First-principles data

crystal & symmetry & case & theory & maximum first-shell Si–neighbour separation r$_{max}$ [Å] & strain perpendicular to the (010) plane [%] \\
\hline
VTiSi$_{4}$ & Amm2 & +1.2% biaxial strain in the (010) plane & DFT (PBEsol) & 3.151 & -0.908 \\